Calculated properties

Formula	Symmetry	Case	Method	Bulk modulus K [GPa]
RaSrSTe	R3m, no. 160	cell parameters taken from BaSrSTe	PET-MAD-S 1.6+D3(BJ) (machine-learned potential)	48
Ca5In	C2/m	-	r2SCAN meta-GGA	20
HfZr3Ti3Al	P3m1, no. 156	-	PET-OMAD-S (machine-learned potential)	99
Zr4TiCrN6	C2/m, no. 12	-	MACE-MPA-0 (machine-learned potential)	220